DFT results

| Formula | Symmetry | Case | Functional | Remark | Formation energy [eV] |
|---|---|---|---|---|---|
| Ga2InN3 | P63mc, No. 186 | neutral V_In, 36-atom cell, from the pure elements | revPBE+D3 | doubtful: it includes the strain energy of another functional's geometry | 5.26 |
| Mo2WS2Se4 | - | neutral V_Mo (next to 4 S and 2 Se) in a sheet, 27-atom cell, from the pure elements | PBE | - | 6.25 |
| InGaN2 | P3m1 | neutral N vacancy (next to 1 Ga and 3 In), 36-atom cell, from the pure elements | PBE | doubtful: it includes the strain energy of another functional's geometry | 0.89 |
| Hf2Zr2TiN5 | R3m | neutral Hf-on-Ti antisite, 40-atom cell, from the pure elements | r2SCAN | doubtful | -0.05 |